{"compound": "BaSrZnAs2", "space_group": "Cmc21, no. 36", "system": "point defect Va_As^0 (8-fold site), calculated in a cell of 30 atoms", "method": "PBEsol", "remark": "doubtful: the moment doesn't fit the electron count, so bands are partly filled on this k-mesh", "net spin magnetization integrated over the cell [μ_B]": 0.712, "largest single-site spin moment (m_max) [μ_B]": 0.055}
{"compound": "Ga2SnTe", "space_group": "I-42d, no. 122", "method": "r²SCAN", "formation energy [eV atom⁻¹]": -0.19}
{"compound": "AgNiTe2", "space_group": "R-3m, no. 166", "method": "r²SCAN", "a-axis lattice constant [Å]": 3.815, "c [Å]": 20.67}
{"compound": "NbPdGe", "space_group": "P-62m, no. 189", "system": "point defect Ge_Pd^0, 27-atom supercell, elemental reference states", "method": "r²SCAN", "defect formation energy [eV]": 1.51}
{"compound": "Ti3Te", "space_group": "Pm-3n, no. 223", "method": "PET-OMat-S (machine-learned potential)", "vL (polycrystal) [km/s]": 4.853, "aggregate shear-wave velocity VS [km/s]": 2.328, "θD from the mean sound velocity [K]": 299.6}
{"compound": "Mg4As3", "space_group": "I-43d", "system": "neutral Mg vacancy, 56-atom cell", "method": "optB88-vdW", "DOS near EF (about ±0.4 eV) [states/eV per atom]": 0.536}
{"compound": "Nb5Te4 (101) surface", "space_group": "I4/m, no. 87", "system": "film thickness 13.7 Å", "method": "LDA", "DOS near EF (about ±0.2 eV) [states/eV per atom]": 0.643}
{"compound": "ZrRuAl (10-10) surface", "space_group": "P-62m, no. 189", "system": "film thickness 21.0 Å", "method": "HSE06", "DOS near EF (about ±0.2 eV) [states/eV per atom]": 0.509}